First-principles data

| formula | space group | system | theory | remark | result |
|---|---|---|---|---|---|
| gas-phase silylation Ni(Me-amd)2 + SiH4 → Ni(Me-amd)(SiH3) + HMe-amd | - | HMe-amd: N,N'-dimethylacetamidine, Me-amd: N,N'-dimethylacetamidinate | PBE0-D3(BJ)//ωB97X-D3(BJ) | not checked against measurements | reaction enthalpy at 298 K 98.3 kJ/mol |
| clean anatase TiO₂(101) | - | reaction H2O → OH* + H* (dissociative adsorption), 1.16 nm² cell | r2SCAN+rVV10 | charges from the smooth valence density | total Bader charge of the atoms that came from the gas (at the transition state) 0.04 e; total Bader charge of the atoms that came from the gas (with the products adsorbed) 0.13 e |
| α-cristobalite SiO₂(101) at a hydroxyl coverage of 4.9 nm⁻² (one OH per silanol Si) | - | reaction O-WF5* + iPrOH → O-WF4(OiPr)* + HF (co-reactant's ligand exchange; following O-H* + WF6 → O-WF5* + HF; the grafted W is bonded to one O of the surface), 1.63 nm² cell | r2SCAN+rVV10 | - | zero-point correction to the activation barrier (from the adsorbed state) -0.09 eV; zero-point correction to the transition-state energy (relative to the separated reactants) -0.03 eV; zero-point correction to the adsorption energy before reaction 0.06 eV; zero-point correction to the reaction energy (from the separated reactants to the separated products) -0.06 eV |
| (0001) face of β-Si₃N₄ bearing 6.0 NH₂ and 6.0 NH per 100 Å² | - | reaction N-AlMeCl* + N2H4 → N-AlCl(NHNH2)* + CH4 (co-reactant's ligand exchange; following N-H* + AlMe2Cl → N-AlMeCl* + CH4; the grafted Al is bonded to one N and two NH2 of the surface), 1.50 nm² cell | HSE06-D3(BJ)//r2SCAN+rVV10 | not checked against measurements | adsorption energy before reaction (negative if bound) -0.54 eV; reaction energy (from the separated reactants to the separated products) -0.66 eV; reaction energy (from the separated reactants to the separated products, at the best site found) -0.99 eV; reaction energy (from the separated reactants to the adsorbed products, before desorption) -0.83 eV; desorption energy of the gaseous product 0.17 eV |
| amorphous-phase Ga₂O₃ | - | Ga atom (bonded to 4 O at 1.81 to 1.87 Å), defect-free, quenched sample 7 | r2SCAN with semicore states | such values missed their lab check; a learned potential made the glass | quadrupole coupling C_Q of ⁷¹Ga 10.4 MHz |
| amorphous GaZnO_x (Ga/Zn = 1/5) | - | Zn atom (bonded to 4 O; 3.06 Å from the defect) at interstitial H (charge +1; as a hydroxyl; nearest metals Zn at 2.6 Å, Zn at 2.6 Å, Zn at 2.7 Å, Zn at 3.1 Å and Ga at 3.4 Å) | DFT (r2SCAN) | such values missed their lab check; a learned potential made the glass; includes a lasting rearrangement of the glass | quadrupole coupling C_Q of ⁶⁷Zn 23.6 MHz; field-gradient asymmetry η 0.46 |
| hydroxylated (0001) surface of α-Al₂O₃ with a bridging OH density of 15.3 nm⁻² | - | reaction O-SiMe3* + [AlMe2(OiPr)]2 → O-Al2Me3(OiPr)2* + SiMe4 (inhibitor's displacement; following O-H* + SiMe3(NMe2) → O-SiMe3* + HNMe2; the grafted Si is bonded to one O of the surface), 1.37 nm² cell | r2SCAN+rVV10 | not checked against measurements | activation barrier (from the adsorbed state) 3.92 eV; transition-state energy (relative to the separated reactants) 2.91 eV; reverse barrier (from the adsorbed products) 4.32 eV; overall barrier (largest rise from any state to a later one, desorption included) 3.92 eV |
| cubic AlRh | Pm3̄m, no. 221 | in tension along [110], other stresses relaxed | DFT (r2SCAN) | - | transverse strain (perpendicular to the load and to [001], at 1% tensile strain) -0.2 %; transverse strain (perpendicular to the load and to [001], at 2.5% tensile strain) -0.6 %; transverse strain (perpendicular to the load and to [001], at 5% tensile strain) -1.2 %; transverse strain (perpendicular to the load and to [001], at 7.5% tensile strain) -1.6 % |
| the reaction Rh(PF3)* → Rh* + PF3* on Si-terminated MnP-type RhSi(011) (axes b < a < c) precovered with 15.2 Si per nm² | - | 1.58 nm² cell | harmonic transition-state theory on r2SCAN+rVV10//rev-vdW-DF2 | the same calculation in rev-vdW-DF2 missed its lab check on clean surfaces' barriers; the surface itself rearranges; only an estimate, as no saddle converged | log10 of the forward rate constant in s⁻¹ (200 °C) -5.3; log10 of the forward rate constant in s⁻¹ (300 °C) -2.1; log10 of the forward rate constant in s⁻¹ (400 °C) 0.2; log10 of the backward rate constant in s⁻¹ (300 °C, per site at unit coverages) 10.8 |
| gas-phase abstraction Cu(P(CH3)3)Cp + NH2 → Cu(P(CH2)(CH3)2)Cp + NH3 | - | - | ωB97M-V//ωB97X-D3(BJ) | this method missed its lab check on activation energies | activation enthalpy at 298 K (from separated reactants, doublet path) -7.2 kJ/mol |
| interstitial H near the interface of SiO2 on relaxed Si0.5Ge0.5(001) | - | 0.3 Å into the Si0.5Ge0.5 from interface 1, bonded to 2 Si at charge +1, bonded to 1 Si at charge -1 | hybrid DFT (HSE06) | one site in one model; a metastable level; this method missed its lab check; includes rebonding | vertical level above valence band of Si0.5Ge0.5 (charge 0 to +1) -0.20 eV; relaxation energy after the vertical transition (charge 0 to +1) 0.96 eV; mass-weighted displacement ΔQ between the charge states (+1/0) 4.5 amu^½ Å |
| amorphous-phase In₂O₃ | - | O atom (bonded to 3 In; 3.96 Å from the defect) at interstitial H (charge -1; as H on metal; nearest metals In at 1.9 Å, In at 2.0 Å, In at 2.9 Å, In at 3.3 Å and In at 3.4 Å) | DFT (r2SCAN) | such values missed their lab check; a learned potential made the glass; the structure isn't a minimum in HSE06; usually not the lowest form at this charge | quadrupole coupling C_Q of ¹⁷O 4.22 MHz; field-gradient asymmetry η 0.51 |
| single Pt adatom at a close-packed step on Pt(100) | - | - | transition-state theory on PBEsol with r2SCAN+rVV10's prefactor | the same calculation in r2SCAN+rVV10 missed its lab check on barriers | rate per path of hopping along the step's foot (25 °C) 0.47 s⁻¹; rate per path of hopping along the step's foot (100 °C) 180 s⁻¹; rate per path of hopping along the step's foot (250 °C) 150000 s⁻¹; rate per path of hopping along the step's foot (400 °C) 6.5e+06 s⁻¹ |
| the aqueous cleavage of the Si-Si bond of SiHF-Si on an edge of a ten-atom cage cut from silicon and capped with H, as on a (100) face (a cluster model of silicon) by NH2O⁻ | - | 3 further explicit waters, etchant at 1 mol/L, associative path | r2SCAN-D4/SMD//B3LYP-D4 | this method missed its lab check | Gibbs energy of the fourth transition state relative to the separated reactants (H transfer, 25 °C) -19.5 kJ/mol; Gibbs energy of the product complex relative to the separated reactants (25 °C) -107.8 kJ/mol |
| orthorhombic Pca2₁ ZrO₂ | - | (011) film at 0% biaxial strain, uniform polarization reversal through the tetragonal structure | r2SCAN+rVV10 | - | mean travel of the anions relative to the cations 0.576 Å; effective charge of an anion over its travel -1.97 e |
| gas-phase formation of MoO(CH₃O)F₃ and HF from MoOF₄ and CH₃OH by protonolysis | - | - | ωB97M-V//ωB97X-D3(BJ) | this method missed its lab check on transition metals' reaction enthalpies | Gibbs energy of reaction at 100 °C and 1 bar -1.3 kJ/mol; Gibbs energy of reaction at 200 °C and 1 bar -0.1 kJ/mol; Gibbs energy of reaction at 300 °C and 1 bar 1.1 kJ/mol; Gibbs energy of reaction at 400 °C and 1 bar 2.2 kJ/mol |
| first transition state in the aqueous oxidation of the Ge-Si bond of GeH2F-SiH3 (a cluster model of SiGe) by peracetic acid | - | 3 further explicit waters, etchant at 1 mol/L, multistep oxidation; at this point: Si-O forms | ωB97M-V/SMD//B3LYP-D4 | - | Ge-Si Wiberg bond order (bond to the leaving group) 0.93; intrinsic atomic orbital charge on the central Ge 0.68 e; intrinsic atomic orbital charge on the leaving Si 0.51 e |
| acetylacetone (enol) adsorbed on Ge(110), with one H on each top Ge atom | - | coverage 0.74 per nm², intact | r2SCAN+rVV10 | - | shortest nonbonded distance from adsorbate C to surface H 2.66 Å |
| BPSG with an atomic ratio B:P:Si = 3:2:14 (modeled as Si₂₈B₆P₄O₇₅) | - | reaction P-O + H2S → P-SH + H-O of one molecule with one P-O bond, at one 1.57 Å bond picked for a low transition state and for a low product, with the attacked P bonded to 4 O, and the leaving O to 1 P and 1 Si at an angle of 151° to the bond | PBE0-D3(BJ) on r2SCAN+rVV10 geometries | the glass is a bond-switching model; the highest of 2 saddles; a higher saddle may lie on the way | calculated gap of the cell at Γ (at the transition state) 6.86 eV |
| zinc-blende GaP | - | substitutional Zr impurity at the Ga site (Zr_Ga), charge -1, spin 1, about Td symmetry, nucleus: Zr with 4 P at 2.51 to 2.52 Å, part of the defect and with the most spin | DD-PBE0 on HSE06 geometries | a mean over unlike nuclei or directions | net spin on the atom (in its Voronoi cell) 1.051 electrons |
| C vacancy near the Al₂O₃/4H-SiC(0001) interface | - | 4.0 Å into the 4H-SiC from interface 1, the Si face, (0001), of 4H-SiC against Al2O3, at a site bonded to 4 Si | HISS | one site in one model; the same calculation in HSE06 missed its lab check | effective correlation energy U (charge +1) 0.10 eV; effective correlation energy U (charge 0) 1.25 eV; effective correlation energy U (charge -1) 0.06 eV |
| the gas-phase ligand exchange TiHI3 + BH3 → TiH2I2 + BH2I | - | - | CCSD(T)//ωB97X-D3(BJ) | not checked against measurements | reaction enthalpy at 298 K 127.7 kJ/mol |
| Ni2Si | Pnma | free-standing 0.74 nm thick (010) film, 4 atomic layers | PBEsol on rescaled r2SCAN geometries | - | density of states at the Fermi level 0.714 states/(eV atom) |
| baddeleyite-type HfO₂ | - | F at an interstitial site (Fᵢ), charge -1 | HSE06 (partly with r2SCAN force constants) + T-matrix | not checked against measurements; the defect's scattering is probably a little low; a charged defect's resonance can depend on the cell's size; the host's anharmonic force constants fit less well than usual | lowest resonant phonon-scattering frequency (sharp or broad, from the scattering phase shifts) 4.8 THz |
| interstitial hydrogen near the interfaces of a HfO₂/SiO₂ bilayer dielectric on Si(110) | - | 6.5 Å into the Si from interface 1, the upper (110) face of Si against SiO2, bonded to 2 Si at charge +1, bonded to 1 Si at charge -1 | TASK | one site in one model; shallow levels aren't counted | stable charge with the Fermi level at the VBM of Si 1 e; stable charge with the Fermi level at the CBM of Si -1 e |
| Co at the coincidence interface of Ir(111) with TiN(001) | - | one solute atom per 1.02 nm², matched at 16:11 surface cells, rotated by 4.3°, TiN strained by 3.6% and 0.3% | DFT (PBEsol) | the same calculation in r2SCAN missed its lab check; an idealized interface, with no sites tried inside the TiN | Rice-Wang change in the work of separation per solute atom (negative if embrittling) (solute on the Ir fracture surface) 0.02 eV |
| H₂ on Rh(211) with 2.2 preadsorbed MeCp ligands per nm² | - | 1.78 nm² cell | rev-vdW-DF2 | this method missed its lab check on clean surfaces; an adsorbed state may be short-lived; it may split as it lands; the clean surface's cell may differ in width | change in adsorption energy from the clean surface (positive if weaker) 0.17 eV |
| amorphous GaZnO_x (Ga/Zn = 1/2) | - | O atom (bonded to 1 Ga and 3 Zn; 3.39 Å from the defect) at interstitial H (charge -1; as a hydroxyl; nearest metals Zn at 2.4 Å, Zn at 2.5 Å, Zn at 2.6 Å, Zn at 2.6 Å and Ga at 3.2 Å) | LAK on r2SCAN geometries | such values missed their lab check; a learned potential made the glass; metals trap two of the electrons, and in HSE06 such forms are almost never as stable as charge +1; includes a lasting rearrangement of the glass; the sign means little, as η is near 1 | quadrupole coupling C_Q of ¹⁷O -1.79 MHz |
| bare InN(101̄0) | - | reaction GaCl3(g) → GaCl2* + Cl* (dissociative adsorption; GaCl2 goes to the In atom and Cl to the N atom) at two top atoms that face each other across a trough (bare In and bare N), 1.61 nm² cell | HSE06-D3(BJ)//r2SCAN+rVV10 | not checked against measurements; a carrier lies partly on the slab's underside | adsorption energy before reaction (negative if bound) -3.80 eV |
| Nb on Mo's site beside O on Se's site in free-standing monolayer 2H-MoSe2 | - | - | hybrid DFT (HSE06) | - | most stable charge with Fermi level in mid gap -1 e; highest stable charge 0.00 e; lowest stable charge -1 e |
| single Ge adatom on the uncovered wurtzite ZnO(101̄0) surface | - | - | HSE06//r2SCAN+rVV10 | the same calculation in r2SCAN+rVV10 missed its lab check on barriers; the adatom is metastable, as it's lower once it enters or rearranges the surface | hopping diffusion barrier in the easiest direction 0.251 eV; hopping diffusion barrier in the second easiest direction 1.480 eV |
| amorphous In-Zn oxide (In:Zn = 1:5) | - | Zn atom (neighbours O at 1.93, 1.94, 1.96 and 2.08 Å; nearest metal Zn at 2.67 Å; 3.89 Å from the defect) at interstitial H (charge +1; as a hydroxyl; nearest metals Zn at 2.4 Å, Zn at 2.5 Å, Zn at 2.5 Å, Zn at 2.6 Å and Zn at 2.6 Å) | DFT (r2SCAN) | not checked against measurements; a learned potential made the glass; includes a lasting rearrangement of the glass; without the cell's charged background, about 0.2 eV higher per unit of positive charge; with the core hole its sign may differ | initial-state Zn 1s binding-energy shift (relative to its element's mean in the defect-free film) -0.10 eV; initial-state Zn 1s binding-energy shift (relative to the same atom without the defect) 0.22 eV |